At the DD-r2SCAN level, zinc incorporated on the boron sublattice in cubic BN (net spin 1 μB at charge 0 and 0 μB at charge -1) (remark: such values missed their lab check) shows a vertical luminescence energy for conduction-band electron capture, initial defect charge 0 of 5.03 eV, an E$_{opt}$ (vertical), electron photoionization to the conduction band from charge -1 of 5.87 eV, a vertical emission energy for radiative capture of a hole by the defect in charge state -1 of 0.80 eV and a Franck-Condon photoionization energy for hole release from charge 0 of 1.65 eV.

At the harmonic transition-state theory on r2SCAN+rVV10//rev-vdW-DF2 level, the reaction Ti(N(CH3)2)2Cl2* + SiH3* → Ti(N(CH3)2)2Cl* + SiH3Cl* on Si-terminated C49-TiSi2(021) (axes a < c < b) (remark: the same calculation in rev-vdW-DF2 missed its lab check on barriers) shows a base-10 logarithm of the per-site forward rate constant in s⁻¹ at 200 °C and unit coverages of 0.7, a base-10 logarithm of the per-site forward rate constant in s⁻¹ at 300 °C and unit coverages of 2.8, a base-10 logarithm of the per-site forward rate constant in s⁻¹ at 400 °C and unit coverages of 4.3 and a 300 °C reverse rate constant per site at unit coverages, log10(k/s⁻¹) of 10.8.

According to PBEsol + Landauer transport, substitutional Ru on the Si sublattice at the Σ5 (310)[001] symmetric tilt boundary in fluorite CoSi$_2$ (1.12 solute atoms per nm²) (remark: the same calculation in r2SCAN missed its lab check on pure metals' clean boundaries; a lower structure may exist; may not be converged) has a RA_doped − RA_clean of 0.39 fΩ m², a specific resistance of 2.62 fΩ m², an electron reflection coefficient R (mean) of 67.9 % and a specific Landauer conductance (per unit area) of 0.2593 ×10¹⁵ S/m².

At the harmonic transition-state theory on optB88-vdW//rev-vdW-DF2 level, the step MoOCl$_3$* + H* → MoOCl$_2$* + HCl* on Mo(110) with a preadsorbed H coverage of 10.7 nm⁻² (1.12 nm² cell) (remark: the same calculation in rev-vdW-DF2 missed its lab check on clean surfaces' barriers; it may split as it lands; the barrier may be too high, as the path starts above the reactants' lowest state; the path's real top is probably higher; only an estimate, as no saddle converged; may be too fast, as any rise to the separated fragments isn't counted) shows a base-10 logarithm of the per-site forward rate constant in s⁻¹ at 200 °C and unit coverages of -9.0, a base-10 logarithm of the per-site forward rate constant in s⁻¹ at 300 °C and unit coverages of -4.6 and a base-10 logarithm of the per-site forward rate constant in s⁻¹ at 400 °C and unit coverages of -1.5.